First-principles data

## diffusion of the interstitial N along the coincidence interface of tetragonal WSi2(110) with Ti-terminated TiN(111), 4:9 surface unit cells, twist angle 0.2°, in-plane strain in TiN of 1.2% and 0.4%
RPBE results
remark: the same calculation in r2SCAN missed its lab check; an idealized interface
segregation energy relative to the same defect in bulk WSi₂ (negative = favourable): -3.39 eV

## In-Ga-Zn oxide (amorphous, 1:2:1 metal atomic ratio), O atom (bonded to 2 Ga and 1 Zn; 2.73 Å from the defect) at an O vacancy with one H 2.3 Å away (charge -1; as H on metal; the missing O was bonded to 1 In, 2 Ga and 1 Zn; the metals nearest to the vacant site are Ga at 1.6 Å, In at 1.7 Å, Ga at 2.5 Å, Zn at 2.6 Å and In at 3.7 Å)
r²SCAN results
remark: such values missed their lab check; a learned potential made the glass; metals trap two of the electrons, and in HSE06 such forms are almost never as stable as charge +1
¹⁷O quadrupole coupling constant (C_Q): 5.23 MHz
asymmetry parameter η of the electric field gradient tensor: 0.42

## amorphous In-Zn oxide (In:Zn = 1:3), O atom (bonded to 3 In and 2 Zn; to 3 In and 1 Zn without the defect; 3.08 Å from the defect) at interstitial H (charge -1; as a hydroxyl; nearest metals In at 2.6 Å, Zn at 2.7 Å, In at 2.7 Å, Zn at 2.9 Å and Zn at 2.9 Å)
HSE06 on r2SCAN geometries results
remark: such values missed their lab check; a learned potential made the glass; it may ionize in a larger cell; metals trap two of the electrons, and in HSE06 such forms are almost never as stable as charge +1; includes a lasting rearrangement of the glass; the sign means little, as η is near 1
¹⁷O quadrupole coupling constant (C_Q): 1.43 MHz

## isolated Pd adatom at the B-type step (triangular microfacet) on Ti(0001)
transition-state theory on PBEsol results
remark: the same calculation in r2SCAN+rVV10 missed its lab check on barriers; the prefactor is assumed, and may be tenfold off
push-out rate per path for descending the step at 25 °C: 1.7e+07 s⁻¹
push-out rate per path for descending the step at 100 °C: 1.8e+08 s⁻¹
push-out rate per path for descending the step at 250 °C: 2.7e+09 s⁻¹
push-out rate per path for descending the step at 400 °C: 1.2e+10 s⁻¹

## HfO₂(1̄11) (monoclinic, hydroxylated, 2.3 terminal OH + 2.3 bridging OH + 2.3 H₂O per nm²), surface O atom (bonded to H and Hf, and to Al of the adsorbate; 0.2 Å below the adsorbate-free surface's top heavy atom) beside the adsorbed product of the step O-H* + AlMe2(OiPr) → O-AlMe(OiPr)* + CH4, adsorbate coverage of 0.76 per nm²
r2SCAN on r2SCAN+rVV10 geometries results
remark: the product may have lower forms
ground-state partial charge on O from Bader analysis: -1.46 e
Bader charge on core-ionised O, counting the hole's positive charge: -0.88 e

## Hf₀.₅Zr₀.₅O₂ with the monoclinic P21/c structure and dual cation substitution by Zn (3.12%) and W (3.12%), fully relaxed Hf₁₅Zr₁₅ZnWO₆₄ supercell, one special quasi-random structure
r²SCAN results
remark: not checked against measurements
mean optical dielectric constant: 4.77

## cyclo-CCCHCHCHCH adsorbed on Ir(100)
optB88-vdW//rev-vdW-DF2 results
remark: the same calculation in rev-vdW-DF2 missed its lab check
formation energy relative to CH₄(g) and H₂(g): 4.97 eV

## HfZrO4 in Pc, Si on Hf's site next to interstitial H, polar orthorhombic phase, Hf and Zr in alternate (001) planes, charge 0, spin 1/2, about C1 symmetry, nucleus: Si with 3 O at 1.64 to 1.66 Å, part of the defect and with the most spin
DD-PBE0 on HSE06 geometries results
remark: this charge is never the stable one; the isotropic part lacks core polarization
isotropic ²⁹Si hyperfine parameter A_iso: -1077 MHz
axial component b of the ²⁹Si hyperfine tensor (A∥ = a + 2b): -55.8 MHz

## transition state of the gas-phase oxygen transfer Ru(CH3)Cp(CO) + N2O → RuO(CH3)Cp(CO) + N2, singlet pathway
ωB97X-D3(BJ) results
remark: spin-contaminated
magnitude of the summed atomic spin populations of the first reactant: 0.47

## amorphous SiO₂ capped with amorphous ZrO₂, Zr atom (bonded to 5 O at 1.93 to 2.17 Å; 2.0 Å from the defect's centre; 1.4 Å into the amorphous ZrO2 from the interface) at an O vacancy (charge +2; 0.3 Å into the amorphous ZrO2 from the interface) in a stack
r2SCAN ΔSCF on HSE06 geometries results
remark: atoms' shifts narrowly missed their lab check; one small model of the interface; includes a wider rearrangement of the stack; atoms move off their sites
Zr 3d core-level shift with respect to the mean binding energy in the interior of a-ZrO₂ without the defect: 0.79 eV

## one Zn atom on free-standing monolayer 1H-MoS2 with O in place of both S atoms of one column, where it lands, in a periodic sheet of 81 atoms
HSE06+rVV10 on r2SCAN+rVV10 geometries results
E_HOMO vs. vacuum level on the side with the atom: -5.73 eV
ε_LUMO relative to E_vac on the atom's side: -4.41 eV

## one Mg atom replacing an Ni atom in the topmost plane of the spin-polarized, ferromagnetic Ni(100) surface
r2SCAN+rVV10 on rescaled rev-vdW-DF2 geometries results
remark: the same calculation in rev-vdW-DF2 missed its lab check on pure metals
formation energy of substitutional Mg on the Ni site, referenced to solid Mg and ferromagnetic solid Ni: -1.22 eV
E_seg (vs. equivalent site 5.2 Å deep, negative when this site is preferred): -1.27 eV